r2SCAN+rVV10 with HSE06 band edges predicts that tetragonal CuInS2(101) with a trigonal AgScSe2(10-10) overlayer has a valence band step from CuInS2 to AgScSe2 of -0.129 eV and a conduction band step from CuInS2 to AgScSe2 of 0.0336 eV.
r2SCAN+rVV10 with HSE06 band edges predicts that Pbca PdSe2(001) on F-43m CuBr(110) has a valence band step from CuBr to PdSe2 of 0.562 eV.
r2SCAN+rVV10 with HSE06 band edges predicts that cubic NaF(100) with a cubic RuSi(100) overlayer has a valence band step from NaF to RuSi of 5.24 eV and a conduction band step from NaF to RuSi of -2.90 eV.
r2SCAN+rVV10 with HSE06 band edges predicts that cubic SrO(100) with a rhombohedral MnTiO3(0001) overlayer has a valence band step from SrO to MnTiO3 of -0.188 eV and a conduction band step from SrO to MnTiO3 of -1.61 eV.
r2SCAN+rVV10 with HSE06 band edges gives TiO2(100) (P42/mnm) with a tetragonal Rb2CaH4(001) overlayer a valence band step from TiO2 to Rb2CaH4 of 2.41 eV and a conduction band step from TiO2 to Rb2CaH4 of 3.46 eV.
r2SCAN+rVV10 with HSE06 band edges predicts that hexagonal WSe2(0001) with a cubic K2Te(111) overlayer has a valence band step from WSe2 to K2Te of 0.520 eV and a conduction band step from WSe2 to K2Te of 1.89 eV.
r2SCAN+rVV10 with HSE06 band edges predicts that tetragonal AlInP2(001) [zincblende (100)] with an orthorhombic SiS2(010) overlayer has a valence band step from AlInP2 to SiS2 of -2.38 eV and a conduction band step from AlInP2 to SiS2 of -0.691 eV.
r2SCAN+rVV10 with HSE06 band edges predicts that cubic ScPdSb(110) with an orthorhombic CaTiO3(001) overlayer has a valence band step from ScPdSb to CaTiO3 of -3.99 eV and a conduction band step from ScPdSb to CaTiO3 of -0.465 eV.
r2SCAN+rVV10 with HSE06 band edges predicts that cubic SrTiO3(100) with a cubic KZnF3(100) overlayer has a valence band step from SrTiO3 to KZnF3 of -1.96 eV and a conduction band step from SrTiO3 to KZnF3 of 1.08 eV.
r2SCAN+rVV10 with HSE06 band edges gives cubic BeSe(110) with a monoclinic Bi2O3(010) overlayer, lattice match 2 a valence band step from BeSe to Bi2O3 of -0.977 eV and a conduction band step from BeSe to Bi2O3 of -1.25 eV.
r2SCAN+rVV10 with HSE06 band edges gives F-43m InSb(110) on C2/c LuNbO4(110) a valence band step from LuNbO4 to InSb of 2.53 eV and a conduction band step from LuNbO4 to InSb of -2.59 eV.
r2SCAN+rVV10 with HSE06 band edges gives F-43m BeTe(110) on Cmc21 Ca3Ti2O7(100), fit 2 a valence band step from Ca3Ti2O7 to BeTe of 3.24 eV and a conduction band step from Ca3Ti2O7 to BeTe of 1.59 eV.